Simulation summary

Compound	Symmetry	System	Theory	Electron affinity χ [eV]
CdInAsS(11-20) surface	R3m, rhombohedral	film thickness 10.6 Å	DFT-PBEsol	4.28
KAgF6	R-3m	(11-20) surface, 11.5 Å film	DFT-r2SCAN	8.33
K2CdSnS4(100) surface	C2, monoclinic	film thickness 10.6 Å	DFT-PBEsol	3.88
ordered Cd0.2Hg0.8Se0.2Te0.8(010) surface	Imm2, orthorhombic	film thickness 6.8 Å	HISS	4.15
ordered Ga0.6Al0.4As0.6Sb0.4(010) surface	Cm, monoclinic	film thickness 4.1 Å	DFT-r2SCAN	3.60
Li4SrBi2(11-20) surface	R-3m, rhombohedral	film thickness 4.8 Å	r2SCAN+rVV10	2.58
CrAsSe(001) surface	P213, cubic	film thickness 9.0 Å	DFT-HSE06	4.58
KSbF6(001) surface	Fm-3m, cubic	film thickness 9.0 Å	PBEsol+D3(BJ)	4.67